CGe2Si5 in I-42m (+0.75% shear strain between [110] and [001]) was studied in GFN1-xTB (tight binding), where its strain-induced change in total energy equals 0.225 meV atom⁻¹ and its shear stress component equals 0.494 GPa.
BaAg₂Br₈ in I422 (-1% strain applied along the [110] axis) was studied in r2SCAN50+SOC (remark: doubtful: it relaxed to a cell whose proportions differ from the given one's by over 8%), where its strain-induced change in total energy equals 0.234 meV atom⁻¹ and its uniaxial stress (tension positive) equals -0.222 GPa.
BaSn₂O₃ in C2/c (shear strain of +2.25% between the [001] and [010] directions) was studied in DFT (r2SCAN), where its strain-induced change in total energy equals 0.638 meV atom⁻¹ and its shear stress component equals 0.438 GPa.
TaN in I4₁md (+2.4% biaxial strain parallel to (001), zero out-of-plane strain) was studied in SevenNet-l3i5 (machine-learned potential), where its strain-induced change in total energy equals 31.51 meV atom⁻¹ and its average of the two in-plane principal stresses (tension taken as positive) equals 18.45 GPa.
InAlPAs in R3m (biaxial ε_∥ = +1%, (0001) plane) was studied in DFT (r2SCAN), where its strain-induced change in total energy equals 2.324 meV atom⁻¹ and its average of the two in-plane principal stresses (tension taken as positive) equals 1.536 GPa.
Within HSE06+D3(BJ), beta-AuSe (+1% strain applied along the [001] axis) is found to have a strain-induced change in total energy of 0.212 meV atom⁻¹ and a uniaxial stress (tension positive) of 0.288 GPa.
Within DFT (r2SCAN), Sc₂CS in R3m (+2% biaxial strain parallel to (0001), zero out-of-plane strain) is found to have a strain-induced change in total energy of 11.94 meV atom⁻¹ and an average of the two in-plane principal stresses (tension taken as positive) of 6.101 GPa.
Within DFT (r2SCAN), anatase TiO2 in I41/amd (+2% biaxial strain in the (100) plane, other dimensions held) is found to have a strain-induced change in total energy of 11.14 meV atom⁻¹ and an average of the two in-plane principal stresses (tension taken as positive) of 7.882 GPa.
Ba₂WO₅ in Pnma (+3% strain applied along the [001] axis) was studied in r2SCAN+D3(BJ)-ATM+SOC, where its strain-induced change in total energy equals 5.290 meV atom⁻¹ and its uniaxial stress (tension positive) equals 3.655 GPa.
Within DFT (r2SCAN), Sc2InAlN4 in Cmmm (-3% biaxial strain in the (100) plane, other dimensions held) is found to have a strain-induced change in total energy of 36.25 meV atom⁻¹ and an average of the two in-plane principal stresses (tension taken as positive) of -18.34 GPa.
Within SevenNet-l3i5 (machine-learned potential), Sr2GeO4 in Ama2 (-1% biaxial strain in the (010) plane) is found to have a strain-induced change in total energy of 0.910 meV atom⁻¹ and an average of the two in-plane principal stresses (tension taken as positive) of -0.913 GPa.
BeZn₃S₂Se₂ in Cmm2 (biaxial ε_∥ = -1%, (001) plane) was studied in PET-OMat-S (machine-learned potential), where its strain-induced change in total energy equals 1.226 meV atom⁻¹ and its average of the two in-plane principal stresses (tension taken as positive) equals -0.982 GPa.
TiMo₇ in P4/mmm (biaxial ε_∥ = -1%, (001) plane) was studied in HISS, where its strain-induced change in total energy equals 5.818 meV atom⁻¹ and its average of the two in-plane principal stresses (tension taken as positive) equals -6.051 GPa.
Within BLYP, SnSSe in I4₁md (+1.5% strain applied along the [110] axis) is found to have a strain-induced change in total energy of 0.568 meV atom⁻¹ and a uniaxial stress (tension positive) of 0.470 GPa.
Within PET-MAD-S 1.6 (machine-learned potential), B₄AlSb₃As₂ in Imm2 (+1.5% strain applied along the [001] axis) is found to have a strain-induced change in total energy of 1.689 meV atom⁻¹ and a uniaxial stress (tension positive) of 2.039 GPa.
CaCo₂Si₂ in I4/mmm (+3% strain applied along the [110] axis) was studied in MACE-MPA-0 (machine-learned potential), where its strain-induced change in total energy equals 6.377 meV atom⁻¹ and its uniaxial stress (tension positive) equals 4.326 GPa.
Within PET-OMat-S (machine-learned potential), Ag2AsS3 in Imm2 (-4.5% biaxial strain in the (100) plane) is found to have a strain-induced change in total energy of 18.46 meV atom⁻¹ and an average of the two in-plane principal stresses (tension taken as positive) of -2.769 GPa.
Ti₃GaC in Cmcm (-2.4% strain applied along the [001] axis) was studied in MACE-MPA-0 (machine-learned potential), where its strain-induced change in total energy equals 4.505 meV atom⁻¹ and its uniaxial stress (tension positive) equals -4.150 GPa.
Within DFT (PBEsol), KRb₃Sr₄Bi₄ in I4mm (biaxial ε_∥ = +3.6%, (001) plane) is found to have a strain-induced change in total energy of 6.654 meV atom⁻¹ and an average of the two in-plane principal stresses (tension taken as positive) of 0.599 GPa.
zinc blende GaN in F-43m (biaxial ε_∥ = -0.8%, (001) plane) was studied in DFT (PBEsol), where its strain-induced change in total energy equals 1.237 meV atom⁻¹ and its average of the two in-plane principal stresses (tension taken as positive) equals -2.104 GPa.
Within optPBE-vdW, SrCuO2 in Cmcm (-2% biaxial strain in the (010) plane) is found to have a strain-induced change in total energy of 5.948 meV atom⁻¹ and an average of the two in-plane principal stresses (tension taken as positive) of -3.044 GPa.
Within PET-MAD-S 1.6 (machine-learned potential), CaSbO₂Cl in P2₁/m (biaxial ε_∥ = +2%, (001) plane) is found to have a strain-induced change in total energy of 4.089 meV atom⁻¹ and an average of the two in-plane principal stresses (tension taken as positive) of 1.682 GPa.
Within r2SCAN+SOC, BaMg₂Cu₂ in I4/mmm (+1.5% strain applied along the [001] axis) (remark: doubtful) is found to have a strain-induced change in total energy of 0.555 meV atom⁻¹.
Within DFT-LDA, half-Heusler YPdSb (biaxial ε_∥ = -1.2%, (001) plane) is found to have a strain-induced change in total energy of 3.651 meV atom⁻¹ and an average of the two in-plane principal stresses (tension taken as positive) of -2.217 GPa.
CV₂ in P-3m1 (+3% strain along [0001], no Poisson relaxation) was studied in GFN1-xTB (tight binding), where its strain-induced change in total energy equals 8.145 meV atom⁻¹ and its uniaxial stress (tension positive) equals 6.114 GPa.
Hg₄Se₃S in Amm2 (-4.5% strain along [010], no Poisson relaxation) was studied in Stillinger-Weber (force field), where its strain-induced change in total energy equals 16.22 meV atom⁻¹ and its uniaxial stress (tension positive) equals -4.172 GPa.
GaAl₂BN₄ in I-42m (biaxial ε_∥ = -2%, (001) plane) was studied in DFT (PBEsol), where its strain-induced change in total energy equals 8.895 meV atom⁻¹ and its average of the two in-plane principal stresses (tension taken as positive) equals -7.716 GPa.
LaAuSe₂ in Pnnm (-4.5% biaxial strain parallel to (010), zero out-of-plane strain) was studied in optB88-vdW, where its strain-induced change in total energy equals 35.51 meV atom⁻¹ and its average of the two in-plane principal stresses (tension taken as positive) equals -4.853 GPa.
Within r2SCAN+D4+SOC, BaAl2Se2Te2 in Cccm (+1% uniaxial strain along [100]) is found to have a strain-induced change in total energy of 0.668 meV atom⁻¹ and a uniaxial stress (tension positive) of 0.660 GPa.
Si3Ge2Sn in I-4m2 (+1.2% uniaxial strain along [001]) was studied in DFT (PBEsol), where its strain-induced change in total energy equals 0.924 meV atom⁻¹ and its uniaxial stress (tension positive) equals 1.123 GPa.
Within hybrid DFT (HSE06), Ga3AlAsSb3 in P3m1 (-1% uniaxial strain along [11-20]) is found to have a strain-induced change in total energy of 0.795 meV atom⁻¹ and a uniaxial stress (tension positive) of -0.941 GPa.
GaAl₃N₃P in Cm (+3% biaxial strain parallel to (010), zero out-of-plane strain) was studied in HISS, where its strain-induced change in total energy equals 26.27 meV atom⁻¹ and its average of the two in-plane principal stresses (tension taken as positive) equals 10.42 GPa.